Simulation summary

With DFT (r2SCAN), we obtain for Pu2Rh2In (P4/mbm) a net magnetic moment μ of 1.98 μB/atom.
Calculations on Sc5TiN6 (C2/m) with DFT (r2SCAN) yield a width of the hyperbolic region of 0.00 eV and a mean interband ε″ (800–2500 nm) of 0.99.
With r2SCAN+rVV10, we obtain for PbUSn2S6 (R3) an electron effective mass m* of 37.00 mₑ.
With r2SCAN shifted to the HSE06 gap, we obtain for Rb2KMg2H7 (I4/mmm) a long-wavelength refractive index of 1.75, an electronic dielectric constant of 3.05, a refractive index at a wavelength of 589 nm of 1.79, a long-wavelength refractive-index anisotropy of 0.005, a birefringence (λ = 589 nm) of 0.005 and an Abbe number of 23.
With DFT (r2SCAN), we obtain for YGa2Sn (P4/mmm) a zz component of the Sn electric-field-gradient tensor in its principal axis system of 16.1 ×10²¹ V/m² and an EFG asymmetry (Sn) of 0.00.
With r2SCAN+rVV10, we obtain for C10H4F2 (P2_1/c) a zz component of the F electric-field-gradient tensor in its principal axis system of 27.8 ×10²¹ V/m² and an EFG asymmetry (F) of 0.18.
Calculations on RuRh4Pt4 (I4/mmm) with DFT (r2SCAN) yield a 4d orbital population per Ru atom (occupied states) of 7.1, a barycentre of the filled part of the Ru 4d band referenced to the Fermi energy of -3.35 eV, a 4d orbital population per Rh atom (occupied states) of 8.2, a barycentre of the filled part of the Rh 4d band referenced to the Fermi energy of -3.05 eV, a 5d orbital population per Pt atom (occupied states) of 8.8 and a barycentre of the filled part of the Pt 5d band referenced to the Fermi energy of -3.86 eV.
Calculations on C16H20CoN14S2 (P-1) with r2SCAN+rVV10 yield a pressure coefficient of the band gap dE_g/dP of -11.3 meV/GPa, a calculated ∂Eg/∂(ln V) of 0.18 eV, a calculated derivative of the smallest direct gap with respect to ln V of 0.07 eV, a d ln μ/d ln V of the magnetic moment μ of -0.03 and a B of 15.9 GPa.
With r2SCAN+U, we obtain for In2VO5 (Pna2_1) a Curie point of 35 K, a TMF of 81 K, a θCW of 81 K, a spin-wave bandwidth of 71 meV, a spin wave stiffness D of 54 meV Å² and an exchange constant A of 0.23 pJ/m.
Calculations on VCrRuGa (F-43m) with hybrid DFT (HSE06) yield a calculated electronic band gap of 0.00 eV.
Calculations on Y2Bi4S9 (P-3c1) with r2SCAN+rVV10 yield a compression modulus of 69 GPa.
Calculations on VW2Mn5B2 (P4/mbm) with DFT (r2SCAN) yield a zz component of the B electric-field-gradient tensor in its principal axis system of -0.36 ×10²¹ V/m², an EFG asymmetry (B) of 0.42, an absolute value of the nuclear quadrupole coupling constant of boron of 0.352 MHz and a highest B NQR frequency of 0.181 MHz.